Crystal; Case; Functional; Remark; Result
α-cristobalite SiO2(101) surface with 2.4 OSi(CH3)3 and 2.4 OH groups per nm²; "surface C atom (bonded to 3 H, and to C of the adsorbate; 0.1 Å below the adsorbate-free surface's top heavy atom) beside reacted MeCHO (turned into C3H7O (with CH3 from the slab, on Si)), at a coverage of 0.61/nm²"; r2SCAN on r2SCAN+rVV10 geometries; "one of several forms of this termination; other products may be lower"; "Bader charge of C (ground state) -0.01 e; Bader charge of C (with the core hole, counting its charge) -1.09 e"
surface reaction CH2* + O* ⟶ CH* + OH* on the Mo(321) slab; -; rev-vdW-DF2; -; "C-H distance in the transition state (breaking bond) 1.42 Å; H-O distance in the transition state (forming bond) 1.25 Å; magnitude of the transition state's imaginary frequency (rigid slab) 1461 cm-1; net Bader charge on the adsorbate in the transition state -1.71 e; zero-point correction to the forward barrier -0.11 eV"
gas-phase dissociation ZnEt(OtBu) → Zn(OtBu) + C2H5; -; ωB97M-V//ωB97X-D3(BJ); not checked against measurements; bond dissociation energy at 0 K 2.99 eV
[110] asymmetric tilt GB, 70.5°, (0 0 1)/(-2 2 1), in fcc Cu; -; DFT-PBEsol; "not checked against measurements; a lower structure may exist; sensitive to the k-points"; grain boundary energy 0.67 J/m²